Crystal  Symmetry  Case  Method  Phase-matched effective d at 1064 nm in the best direction [pm/V]  Phase-matched d²/n³ at 1064 nm [pm²/V²]  Powder's d at 1064 nm [pm/V]  Largest d for like polarisations at 1064 nm [pm/V]
Ag2ThF6  P-62m  wavelength: 1064  at 1064 nm, r²SCAN carried to HSE06's gap by Miller's rule  0.00  0.00  0.34  0.50
Li$_2$Al$_2$SiS$_6$  Cc, no. 9  wavelength: 1064  at 1064 nm, r²SCAN carried to HSE06's gap by Miller's rule  1.94  0.46  2.48  3.86
Sr$_2$H$_2$(BH$_4$)I  Pmm2, no. 25  wavelength: 1064  at 1064 nm, r²SCAN carried to HSE06's gap by Miller's rule  0.00  0.00  2.03  3.53
Cd$_2$B$_5$O$_9$I·H$_2$O  P1, no. 1  wavelength: 1064  at 1064 nm, r²SCAN carried to HSE06's gap by Miller's rule  2.32  0.92  2.18  3.49
PbBeF4  I-42m  wavelength: 1064  at 1064 nm, r²SCAN carried to HSE06's gap by Miller's rule  0.91  0.20  0.79  1.07
LiGaSi$_2$N$_4$  I$\bar{4}$, no. 82  wavelength: 1064  at 1064 nm, r²SCAN carried to HSE06's gap by Miller's rule  0.00  0.00  1.93  2.64
RbK₂(TeO₃)F  Cm  wavelength: 1064  at 1064 nm, r²SCAN carried to HSE06's gap by Miller's rule  0.99  0.248  0.88  1.45
CASN (CaAlSiN$_3$)  Cm, no. 8  wavelength: 1064  at 1064 nm, r²SCAN carried to HSE06's gap by Miller's rule  0.00  0.00  1.26  2.44
TlPb(CO$_3$)F  P$\bar{6}$m2, no. 187  wavelength: 1064  at 1064 nm, r²SCAN carried to HSE06's gap by Miller's rule  4.09  2.384  3.99  5.78
RbAgThF$_6$  P$\bar{6}$, no. 174  wavelength: 1064  at 1064 nm, r²SCAN carried to HSE06's gap by Miller's rule  0.31  0.03  0.39  0.57
AcGaTeO$_6$  P312, no. 149  wavelength: 1064  at 1064 nm, r²SCAN carried to HSE06's gap by Miller's rule  0.66  0.07  0.71  1.04
boron nitride (BN)  P$\bar{6}$m2, no. 187  wavelength: 1064  at 1064 nm, r²SCAN carried to HSE06's gap by Miller's rule  10.81  14.198  8.24  11.94